Simulation summary

short-circuited Ru(0001)/Hf0.5Zr0.5O2(111)/Ru(0001) capacitor with a polar Pca2_1 film, 6 cation planes thick, ordered alloy, hcp Ru strained to fit the film, abrupt single-domain model, polarization counted from cubic fluorite, with Sc in place of all the outermost cations and 1/2 O removed for each outermost cation at its top interface, polarized toward the top interface, at the interface that the polarization points away from
functional: r2SCAN+rVV10
remark: not checked against measurements
areal density of contacts between oxygen in the film and ruthenium in the electrode: 11.0 per nm²
closest O(film)···Ru(electrode) contact: 1.98 Å
mean separation of film O and electrode Ru atoms in contact across the interface: 2.18 Å
areal density of contacts between zirconium in the film and ruthenium in the electrode: 17.7 per nm²
closest Zr(film)···Ru(electrode) contact: 2.96 Å
mean separation of film Zr and electrode Ru atoms in contact across the interface: 3.45 Å